Simulation summary

As measured, RbNa8Ga3P6 (phase not stated) has a density of 2.58 g/cm³ (single crystal, 200 K, orthorhombic, X-ray density). Within DFT-r2SCAN, RbNa8Ga3P6 (Pnma, orthorhombic) is found to have a ΔE_hull of 0.0 meV per atom, a cohesive energy Ec of 2.68 eV/atom and a density of 2.61 g cm⁻³.
Within DFT-r2SCAN, Sr3BiO6 (R-3) is found to have a Bader partial charge averaged over Sr sites of 1.62 e, a Bader partial charge averaged over Bi sites of 2.58 e and a Bader partial charge averaged over O sites of -1.24 e.
Li4Y3ScS8 (R-3m, rhombohedral) was studied in DFT-HSE06, where its calculated band gap with SOC equals 2.73 eV.
Within r²SCAN+rVV10, C11H16ClN3O6S2 (P-1, triclinic) is found to have a mean atomic volume of 10 Å^3/atom.
Within DFT-r2SCAN, CaPtAuSb2 (P21/m, monoclinic) is found to have a resistivity–mean free path product along the worst axis of 55.4 ×10⁻¹⁶ Ω m².
ZrCuGeSb (P4/nmm) was studied in DFT-r2SCAN, where its 4p orbital population per Ge atom (occupied states) equals 2.7, its occupied Ge 4p band centre relative to EF equals -3.27 eV, its 5s orbital population per Sb atom (occupied states) equals 1.5, its occupied Sb 5s band centre relative to EF equals -10.44 eV, its 5p orbital population per Sb atom (occupied states) equals 3.8 and its occupied Sb 5p band centre relative to EF equals -3.80 eV.
Within DFT-r2SCAN, BaZn2(BO3)2 (P212121, orthorhombic) is found to have a 5p orbital population per Ba atom (occupied states) of 5.9, a Ba 5p-band center vs. VBM (occupied states) of -10.61 eV, a 3d orbital population per Zn atom (occupied states) of 9.9, a Zn 3d-band center vs. VBM (occupied states) of -4.28 eV, a 2p orbital population per B atom (occupied states) of 1.1 and a B 2p-band center vs. VBM (occupied states) of -4.44 eV.
Mo6ZnSi (Pm-3, cubic) was studied in DFT-r2SCAN, where its dNN(Mo–Mo) equals 2.44 Å, its nearest-neighbour Mo–Si distance equals 2.74 Å and its nearest-neighbour Mo–Zn distance equals 2.74 Å.
La4BiNSe2 (Cmcm, orthorhombic) was studied in r²SCAN+rVV10, where its Bader volume averaged over La sites equals 24.4 Å3, its Bader volume averaged over Bi sites equals 50.2 Å3, its Bader volume averaged over N sites equals 16.7 Å3 and its Bader volume averaged over Se sites equals 33.9 Å3.
ordered Ba0.5Sr0.5Cl2 (R-3m, rhombohedral) was studied in r²SCAN+rVV10, where its Bader partial charge averaged over Ba sites equals 1.62 e, its Bader partial charge averaged over Sr sites equals 1.66 e and its Bader partial charge averaged over Cl sites equals -0.82 e.
Within r²SCAN+U, FePa(PO4)2 (P-1, triclinic) is found to have a mean atomic volume of 13 Å^3/atom.
Within DFT-r2SCAN, LuRhF6 (Fm-3m) is found to have a nearest-neighbour Rh–F distance of 1.97 Å and a nearest-neighbour Lu–F distance of 2.12 Å.